{"compound": "Mg5Se3STe", "space_group": "Cm", "method": "DFT (r2SCAN)", "remark": "doubtful", "electron effective mass m* [mₑ]": 0.30}
{"compound": "Cd2ZnHg3S3Se3", "space_group": "Cm", "method": "DFT (r2SCAN)", "electron effective mass m* [mₑ]": 0.05}